When Cr_{Ti} in anatase TiO2 (I41/amd, tetragonal) (charge 0, spin 1, about C2v symmetry, nucleus: Ti with 6 O at 1.94 to 1.98 Å, 3.75 Å from the atom with the most spin, mean of 2 alike) is calculated with r2SCAN on HSE06 geometries (remark: hardly checked against measurements for such a metal; in a test radical the isotropic part was over 25% off the all-electron value), the isotropic part of the ⁴⁷Ti hyperfine tensor is 0.86 MHz and the axial component of the ⁴⁷Ti hyperfine tensor, (A∥ − a_iso)/2 is -0.10 MHz.